PBEsol gives 3R-silver gallium oxide an elastic stiffness c33 of 438.4 GPa, an elastic stiffness c44 of 16.29 GPa and a Voigt-Reuss-Hill Poisson ratio ν_VRH of 0.357. LAK gives cubic CuAg₂Sn (Fm-3m, No. 225) a formation enthalpy of 0.22 eV/atom.